Simulation summary

InAgSr4Te2O12 [P-1, triclinic]
functional: r2SCAN meta-GGA
magnetic moment per atom: 0.00 μB per atom

AgSbO3 [Pnn2]
functional: r²SCANh
magnetic moment per atom: 0.00 μB per atom

Sn16RhSr32 [Im-3m, cubic]
functional: r2SCAN meta-GGA
magnetic moment per atom: 0.00 μB per atom

GaMg6Li5Na4Sb8O32 [I-4, tetragonal]
functional: r2SCAN meta-GGA
magnetic moment per atom: 0.00 μB per atom

Ba3ScPt2Zn2O3 [P4/nmm]
functional: r2SCAN meta-GGA
remark: the magnetic order is undecided
magnetic moment per atom: 0.05 μB per atom

beta-NaFeO2-type InLiS2
functional: r²SCAN+rVV10
magnetic moment per atom: 0.00 μB per atom

ordered Sr0.5Ca0.5HgO2 [R-3m, rhombohedral]
functional: r2SCAN meta-GGA
magnetic moment per atom: 0.00 μB per atom

TaBa6KSi6F42 [R-3, rhombohedral]
functional: r2SCAN meta-GGA
magnetic moment per atom: 0.00 μB per atom

BeZnSi2N4 [Pmc21, orthorhombic]
functional: HSE06 hybrid DFT
magnetic moment per atom: 0.00 μB per atom

Al3U [I4/mmm, tetragonal]
functional: r2SCAN meta-GGA
magnetic moment per atom: 0.00 μB per atom

ZnAlAsSe [R3m]
functional: r²SCAN+rVV10
magnetic moment per atom: 0.00 μB per atom

Li2Sn2TeSe2 [R-3m]
functional: r²SCAN+rVV10
magnetic moment per atom: 0.00 μB per atom

HgAl2F6 [Fd-3m]
functional: r2SCAN meta-GGA
magnetic moment per atom: 0.00 μB per atom

Cr3Se4 [Fd-3m, cubic]
functional: r2SCAN meta-GGA
magnetic moment per atom: 1.43 μB per atom

RhAlLa2O6 [Pmc21, orthorhombic]
functional: r2SCAN meta-GGA
magnetic moment per atom: 0.00 μB per atom

AuTa3C2 [P63/mmc, hexagonal]
functional: GGA-PBEsol
magnetic moment per atom: 0.00 μB per atom

TiAlAsO6 [P321, trigonal]
functional: HSE06 hybrid DFT
magnetic moment per atom: 0.00 μB per atom

Rb3BaGd2Lu2O7N [Cm]
functional: r²SCAN+rVV10
magnetic moment per atom: 0.00 μB per atom

NiFe3P3 [Pnma, orthorhombic]
functional: r2SCAN meta-GGA
magnetic moment per atom: 0.00 μB per atom

Mo3Ni2Li2O12 [P-1, triclinic]
functional: r²SCAN+U
magnetic moment per atom: 0.00 μB per atom

ordered SnSe0.75S0.25 [R3m, rhombohedral]
functional: HSE06 hybrid DFT
magnetic moment per atom: 0.00 μB per atom

VCu3O4 [I-42m, tetragonal]
functional: GGA-PBEsol
magnetic moment per atom: 0.00 μB per atom

CuRbS4 [C2/c, monoclinic]
functional: r2SCAN meta-GGA
magnetic moment per atom: 0.00 μB per atom

zircon-type VScO4
functional: HSE06 hybrid DFT
magnetic moment per atom: 0.00 μB per atom